We ran DLPNO-CCSD(T)/CBS//B3LYP-D4 plus ωB97M-V/SMD solvation on the reaction CH3C(O)OOH + GeH3(GeH3) → CH3COOH + GeH3(OGeH3) in aqueous solution (1 M in pure H2O, no dissociation, no explicit solvent waters) (remark: checked against only a few measurements) and found that its free-energy change ΔG from reactants to products at 25 °C is -353.9 kJ mol⁻¹. When S on O's site in wurtzite ZnO (P63mc) (neutral, averaged over directions) is calculated with r2SCAN + T-matrix and Boltzmann transport (remark: this method missed its lab check), the number density of defects degrading the 300 K lattice thermal conductivity by 10% is 4.4e+19 cm⁻³ and the number density of defects degrading the 300 K lattice thermal conductivity by 50% is 8.2e+20 cm⁻³. When [Ru(C4H4O5)(H2O)4]+ (solvent: water) (octahedral, doublet, ligand bound by 1 alcohol O and 1 carboxyl O, protonated at carboxyl O; ligand, in any protonation state: L-malate) is calculated with ωB97M-V/SMD//B3LYP-D4 with 12 explicit outer waters, the total outer-water charge (IAO) is 0.44 e. We ran ωB97M-V with measured sublimation enthalpies and rev-vdW-DF2's formation energy of the solid on the reaction Sc(Me-amd)Cp2(g) + 3 Al(CH3CH(CH2)CH3)3(g) → Al3Sc(s) + 2 CpH(g) + 3 CH3CH(CH3)CH3(g) + 6 CH3C(CH2)CH3(g) + CH3CHNCH3(g) + HCN(g) + H2(g) (Me-amd: N,N'-dimethylacetamidinate) (remark: this method missed its lab check) and found that its heat of reaction at 298 K (ΔH) is 6.46 eV. When an interstitial iron atom (Fe_{i}) in β-molybdenum disilicide (chemical potentials referenced to the elemental phases) is calculated with rev-vdW-DF2 with HSE06 band edges (remark: an unsure finite-size correction; a lower state may be missing; not checked against measurements), the formation energy for E_F in the middle of the band gap is 2.79 eV and the thermodynamically stable charge state at E_F = E_VBM + E_g/2 is -2 e. When an N vacancy with added F near the interface of pseudomorphic Al0.25Ga0.75N on GaN(0001) (1.6 Å deep in GaN, interface 1, Ga-face (0001) GaN/Al0.25Ga0.75N) is calculated with TASK (remark: one site in one model; a metastable level in HSE06; the same calculation in HSE06 missed its lab check), the (+2/+1) charge transition level above the VBM of GaN is 2.73 eV and the (+1/0) charge transition level above the VBM of GaN is 2.14 eV. We ran transition-state theory on rev-vdW-DF2//r2SCAN+rVV10 on the reaction BuSH → SH* + C4H9* (BuSH = butanethiol) on 1 ML H(fcc)/Co(0001) (supercell area 0.84 nm², p_gas = 10 Pa) (remark: this method missed its lab check on sticking probabilities; with estimated vibrations) and found that its log10 of the rate constant from the adsorbed state in s⁻¹ at 250 °C is -6.4. We ran LAK + Boltzmann transport on fcc Ir(111) with 3.9 O atoms per nm², deposited at random and annealed (mean of 2 samples, 102 Å² surface cell) (remark: the same calculation in r2SCAN missed its lab check) and found that its 1 - p (0 for a specular surface) is 0.927 and its slope of film resistivity versus inverse thickness per surface, thick-film limit is 5.49 μΩ cm nm. We ran r2SCAN with HSE06 band edges on an interstitial silicon atom (Si_{i}) in indium nitride (remark: a further charge may be stable; a lower state may be missing; this method missed its lab check) and found that its max. stable charge state q is 4 e and its lowest stable charge state q is 0.00 e. When the gas-phase dissociation HfCl3(NHMe)⁻ → HfCl2(NHMe) + Cl⁻ is calculated with ωB97M-V//ωB97X-D3(BJ) (remark: not checked against measurements), the 0 K dissociation energy is 2.38 eV. We ran DFT (r2SCAN) on TiN(001)/a-Al2O3/TiN(001) stack with an interstitial O (at interface 1, 7.4 Å from the electrode's outer plane, in amorphous Al2O3, 8.6×10¹³ per cm²) (remark: one site in one model; includes another atom's leaving its site; includes a wider rearrangement of the stack; a lone defect's would differ; only one void was searched; not checked against measurements) and found that its formation energy with E_F at the electrode Fermi level, relative to O2 molecules is -5.63 eV. We ran r2SCAN on r2SCAN+rVV10 geometries on a C atom (bonded to H, 2 C and Hf; C-C 1.42 to 1.47 Å, C-Hf 2.47 Å) of intact adsorbed HfCp2Me2 on pristine molybdenum (110) substrate (surface coverage 0.89 nm⁻²) (remark: partly dissociated, with a bond stretched by over 18%; at best metastable, as a reacted form is lower) and found that its ground-state Bader charge of C is -0.24 e, its Bader charge on core-ionised C, counting the hole's positive charge is -1.28 e and its number of electrons gained by the adsorbate on core-hole formation from Bader analysis, which overestimates the charge transfer is 0.86. We ran B3LYP-D4/C-PCM on the intermediate in the aqueous cleavage of the Si-C bond of Si(OH)3-CH2SiH3 (a cluster model of SiC or SiCO) by acid hydrolysis with H3O⁺ (4 further explicit waters, etchant at 1 mol/L, direct path with no adduct; at this point: with the bond whole) and found that its Si-C bond distance (bond to the leaving group) is 2.143 Å. When thermal atomic layer deposition of rhodium on Rh(211) from rhodium acetylacetonate (Rh(acac)3) and H2O (doses: 10 Pa for 2 s then 100 Pa for 10 s, with 5 s purges, acac: acetylacetonate) is calculated with a mean-field microkinetic model on optB88-vdW//rev-vdW-DF2 (worse than guessing on published processes) (remark: this model missed its lab check; every site acts as a step edge in the model; the model has no sink for the precursor's carbon, so any that stays limits growth; saturation is unsure, as dense layers rebuild the surface), the lowest deposition temperature within the ALD window, scanned from 50 to 400 °C is 125 °C. When silver replacing tungsten (Ag_{W}) in 2H-tungsten disulfide (#194) is calculated with r2SCAN+rVV10 (remark: the spin is unsure; a lower state may be missing), the number of unpaired electrons per defect of charge -2 is 1 and the Ag site-projected magnetic moment inside the PAW augmentation sphere, defect charge -2 is 0.07 Bohr magnetons. We ran transition-state theory on HSE06-D3(BJ)//r2SCAN+rVV10 on the reaction O-H* + MoF6 → O-MoF5* + HF at a full inhibitor layer of acetic acid (bound by AcOH + OH* → C2H3O2* + H2O; 3.4 per nm²) on amorphous SiO2 with 4.1 OH per nm² (1.45 nm² cell, gas at 10 Pa) (remark: not checked against measurements; one patch of a glass that a learned potential made; the slab has a lower form; with estimated vibrations) and found that its log10 of the rate constant from the adsorbed state in s⁻¹ at 400 °C is -3.4.